Simulation summary

We ran r²SCAN+rVV10 on C₅H₄CuO₄ (No. 92) and found that its enthalpy of formation is -0.55 eV/atom.

We ran r2SCAN on ScPd2Ag (P4/mmm) and found that its enthalpy of formation is -0.69 eV/atom.

When AgCu₂PdF₈ (No. 12) is calculated with r2SCAN, the enthalpy of formation is -1.59 eV/atom.

When Ca₄CePa₃N₈ (No. 166) is calculated with r2SCAN, the enthalpy of formation is -1.65 eV/atom.

When LiHgCl3 (Cmc21) is calculated with r²SCAN+rVV10, the enthalpy of formation is -1.31 eV/atom.

When La₃RuBr₃ (No. 214) is calculated with r²SCAN+rVV10, the enthalpy of formation is -1.52 eV/atom.

When K3Bi5Cu2S10 (Pnnm) is calculated with r²SCAN+rVV10, the enthalpy of formation is -0.71 eV/atom.

When RbSrFeBr₅ (No. 15) is calculated with r²SCAN+U+rVV10, the enthalpy of formation is -1.67 eV/atom.